Formula, Space group, Theory, Remark, Result
Pd6CuAl2, "Fmmm, no. 69", MACE-MPA-0 (machine-learned potential), without LO-TO splitting, ω_max(Γ) 273 cm⁻¹
MnOs6Ga, P-6m2, HISS, -, mean density of states in a window of roughly ±0.2 eV centred on E_F 0.664 states/eV per atom